a-InGaZnO4 obtained at a quenching rate of 3 K ps⁻¹, In atom (neighbours O at 2.05, 2.10, 2.16, 2.20 and 2.30 Å; nearest metal Zn at 3.02 Å), defect-free, melt-quenched sample 8
functional: r2SCAN ΔSCF
remark: not checked against measurements; a learned potential made the glass
core-level In 3d binding-energy shift (relative to its element's mean in the defect-free film): 0.37 eV